Simulation summary

## a-InGaZnO4 at a low density of 5.53 g/cm³, O atom (bonded to 2 In, 1 Ga and 1 Zn; 3.38 Å from the defect) at interstitial H (charge -1; as a hydroxyl; nearest metals Zn at 2.4 Å, Zn at 2.5 Å, Zn at 2.6 Å, In at 3.3 Å and Ga at 3.4 Å)
LAK on r2SCAN geometries results
remark: such values missed their lab check; a learned potential made the glass; it may ionize in a larger cell; metals trap two of the electrons, and in HSE06 such forms are almost never as stable as charge +1; includes a lasting rearrangement of the glass
¹⁷O C_Q: 2.30 MHz

## a-In-Zn-O (cation ratio In:Zn = 1:1), O atom (bonded to 3 In and 1 Zn; 2.55 Å from the defect) at interstitial H (charge -1; as H on metal; nearest metals Zn at 1.7 Å, In at 1.8 Å, Zn at 2.5 Å, In at 2.8 Å and Zn at 3.3 Å)
HSE06 on r2SCAN geometries results
remark: such values missed their lab check; a learned potential made the glass; usually not the lowest form at this charge
¹⁷O C_Q: 1.62 MHz

## amorphous In-Ga-Zn-O (In:Ga:Zn = 1:3:2), O atom (bonded to 1 Ga and 3 Zn at 1.85 to 2.16 Å), no defects, quench #1
r2SCAN with semicore states results
remark: such values missed their lab check; a learned potential made the glass
¹⁷O C_Q: -2.43 MHz

## amorphous In-Ga-Zn oxide (In:Ga:Zn = 3:2:1), O atom (bonded to 3 In and 1 Ga at 2.00 to 2.23 Å), defect-free, quenched sample 2
r²SCAN results
remark: such values missed their lab check; a learned potential made the glass
¹⁷O C_Q: -2.36 MHz
EFG asymmetry parameter η: 0.10

## amorphous In-Ga-Zn-O (In:Ga:Zn = 1:3:6), O atom (bonded to 1 In, 1 Ga and 2 Zn; 2.54 Å from the defect) at interstitial H (charge -1; as H on metal; nearest metals Ga at 1.6 Å, Ga at 2.3 Å, Zn at 2.6 Å, Zn at 3.1 Å and Zn at 3.3 Å)
LAK on r2SCAN geometries results
remark: such values missed their lab check; a learned potential made the glass; usually not the lowest form at this charge; the sign means little, as η is near 1
¹⁷O C_Q: 2.10 MHz

## amorphous In-Zn oxide (In:Zn = 5:1), O atom (bonded to 4 In at 2.09 to 2.36 Å), defect-free, quenched sample 1
r²SCAN results
remark: such values missed their lab check; a learned potential made the glass
¹⁷O C_Q: 2.20 MHz
EFG asymmetry parameter η: 0.79

## non-crystalline In2O3, O atom (bonded to 3 In at 2.04 to 2.14 Å), no defects, quench #2
HSE06 on r2SCAN geometries results
remark: such values missed their lab check; a learned potential made the glass
¹⁷O C_Q: 5.89 MHz

## a-In-Ga-O (cation ratio In:Ga = 1:1), O atom (bonded to 1 In and 2 Ga at 1.87 to 2.07 Å), no defects, quench #3
LAK on r2SCAN geometries results
remark: such values missed their lab check; a learned potential made the glass
¹⁷O C_Q: 4.71 MHz

## amorphous In-Ga-Zn-O (In:Ga:Zn = 10:1:1), O atom (bonded to 2 In, 1 Ga and 1 Zn; 3.90 Å from the defect) at interstitial H (charge +1; as a hydroxyl; nearest metals In at 2.5 Å, In at 2.6 Å, In at 2.7 Å, In at 2.9 Å and In at 3.1 Å)
LAK on r2SCAN geometries results
remark: such values missed their lab check; a learned potential made the glass; includes a lasting rearrangement of the glass
¹⁷O C_Q: 2.62 MHz

## a-In-Ga-O (cation ratio In:Ga = 2:1), O atom (bonded to 3 In and 1 Ga; 3.15 Å from the defect) at interstitial H (charge +1; as a hydroxyl; nearest metals Ga at 2.4 Å, In at 2.4 Å, Ga at 2.6 Å, Ga at 2.6 Å and In at 2.8 Å)
HSE06 on r2SCAN geometries results
remark: such values missed their lab check; a learned potential made the glass; includes a lasting rearrangement of the glass
¹⁷O C_Q: -3.46 MHz

## amorphous In-Ga-Zn-O (In:Ga:Zn = 2:2:1), O atom (bonded to 1 In and 2 Ga at 1.85 to 2.09 Å), no defects, quench #5
LAK on r2SCAN geometries results
remark: such values missed their lab check; a learned potential made the glass
¹⁷O C_Q: 5.29 MHz

## amorphous In-Ga-Zn-O (In:Ga:Zn = 4:2:3), O atom (bonded to 4 In at 2.12 to 2.46 Å), no defects, quench #2
r²SCAN results
remark: such values missed their lab check; a learned potential made the glass
¹⁷O C_Q: 5.32 MHz
EFG asymmetry parameter η: 0.10

## amorphous In-Ga-Zn-O (In:Ga:Zn = 4:1:1), O atom (bonded to 3 In at 2.04 to 2.08 Å), no defects, quench #1
HSE06 on r2SCAN geometries results
remark: such values missed their lab check; a learned potential made the glass
¹⁷O C_Q: 5.25 MHz

## amorphous In-Ga-Zn-O (In:Ga:Zn = 1:1:4), O atom (bonded to 4 Zn; 3.06 Å from the defect) at an O vacancy holding two H (charge +2; as one H on metal and a hydroxyl; the missing O was bonded to 1 Ga and 2 Zn; nearest metals Ga at 1.8 Å, Zn at 1.9 Å, Zn at 2.9 Å, Ga at 3.3 Å and Zn at 3.4 Å)
r²SCAN results
remark: such values missed their lab check; a learned potential made the glass
¹⁷O C_Q: -2.57 MHz
EFG asymmetry parameter η: 0.49

## a-In-Ga-O (cation ratio In:Ga = 3:1), O atom (bonded to 3 In and 1 Ga; 3.47 Å from the defect) at interstitial H (charge +1; as a hydroxyl; nearest metals Ga at 2.5 Å, In at 2.7 Å, Ga at 2.9 Å, Ga at 3.2 Å and In at 3.2 Å)
HSE06 on r2SCAN geometries results
remark: such values missed their lab check; a learned potential made the glass; the sign means little, as η is near 1
¹⁷O C_Q: -2.27 MHz

## amorphous In-Ga-Zn-O (In:Ga:Zn = 1:1:2), O atom (bonded to 1 In, 1 Ga and 1 Zn at 1.85 to 2.15 Å), no defects, quench #6
r²SCAN results
remark: such values missed their lab check; a learned potential made the glass
¹⁷O C_Q: 6.71 MHz
EFG asymmetry parameter η: 0.16